reactant complex of the gas-phase oxidative addition Ru(tmm)(CO)2 + H2S → RuH(tmm)(SH)(CO)2, singlet; tmm: trimethylenemethane by ωB97X-D3(BJ) → d(S–H) for the bond broken by the reaction 1.34 Å, sulfur-hydrogen bond order from Mayer analysis for the bond that the reaction breaks 0.95, distance between the Ru and S atoms that become bonded in the reaction 2.38 Å, Mayer bond order of the new Ru–S bond made by the reaction 0.59, distance between the Ru and H atoms that become bonded in the reaction 3.09 Å, Mayer bond order of the new Ru–H bond made by the reaction 0.00